PBE run on RuNiBr6, atomically thin sheet finished: net magnetic moment = 0.00 μB per atom
LAK run on DyFeNi4 (P-6m2) finished: net magnetic moment = 1.55 μB per atom [expt.: DyFeNi4 (P6/mmm): saturation moment per atom 0.773 μB]
WC run on FeMn (Pm-3m) finished: net magnetic moment = 1.62 μB per atom
PBEsol run on FeMn2CSn (P4/mmm), +3% [100] uniaxial strain finished: net magnetic moment = 0.73 μB per atom
PBEsol run on Fe6PtAu (P4/mmm) finished: net magnetic moment = 2.02 μB per atom
WC run on Fe3Ir4Ni2Si3 (P-3m1) finished: net magnetic moment = 0.86 μB per atom
r2SCAN run on MnTe (P63/mmc), under biaxial strain of -1.2% in the (0001) plane finished: net magnetic moment = 1.58 μB per atom
PBEsol run on VAl3O6 (R3), -1% biaxial strain in the (0001) plane finished: net magnetic moment = 0.20 μB per atom
PBEsol run on MnCo4Ni3 (P-4m2), -1.6% biaxial strain in the (100) plane finished: net magnetic moment = 1.32 μB per atom
HSEsol run on MnSe (R-3m), under biaxial strain of -1% in the (11-20) plane finished: net magnetic moment = 0.00 μB per atom
PBEsol run on BaSr2Ru3O9 (P4/mmm), under biaxial strain of -0.5% in the (100) plane (remark: doubtful) finished: net magnetic moment = 0.32 μB per atom
PBE run on La2VFe16 (R3m) finished: net magnetic moment = 1.79 μB per atom